1. beta-trilithium vanadate: PBEsol's harmonic phonons zero-point correction to Eg excluding lattice expansion -924 meV, phonon-induced band gap shift at 300 K excluding thermal expansion -1109 meV